First-principles data

Q: What does PBE give for Ti3Cr2N5 (space group C2/m) (+0.8% biaxial strain in the (010) plane)?
A: The theoretical band gap is 0.00 eV.

Q: What does HSE06@PBE give for CsNbF6 (space group R-3) (-0.5% [0001] uniaxial strain)?
A: The theoretical band gap is 8.24 eV.

Q: What does HSE06 give for CdZnSc4O8 (space group F-43m)?
A: The theoretical band gap is 4.75 eV.

Q: What does PBE give for Sr2ZrPbO6 (space group P4/mmm) (in the Sr2ZrRuO6 lattice)?
A: The theoretical band gap is 1.22 eV.

Task: estimate the PBE+D3(BJ) result for VTeSe (space group P3m1) (in the NiTeSe lattice).
Answer: theoretical band gap 0.00 eV

Q: What does HSE06 give for HgMg3S3Se (space group P3m1)?
A: The theoretical band gap is 2.18 eV.

Task: estimate the HSE06 result for WNb2CrN4 (space group P-3m1) (remark: not the ground state).
Answer: theoretical band gap 0.00 eV

Task: estimate the PBE0 result for ScInO3 (space group R3c).
Answer: theoretical band gap 4.92 eV

Task: estimate the AM05 result for As2SiO5 (space group Cmc21) (remark: doubtful: it relaxed to a cell whose proportions differ from the given one's by over 8%).
Answer: theoretical band gap 3.05 eV

Q: What does HSE06@PBE give for SbSBr (space group Pnma)?
A: The theoretical band gap is 2.30 eV.
Experimentally, it has an optical gap of 2.2 eV (approximate, light absorption).

Task: estimate the HSE06 result for Al2AsP (space group P-4m2) (-0.5% uniaxial strain along [110]).
Answer: theoretical band gap 2.05 eV

Task: estimate the HSE06@PBE result for Pt4S3Se4Te (space group Pm) (ε_biax = +2% in the (001) plane).
Answer: theoretical band gap 0.54 eV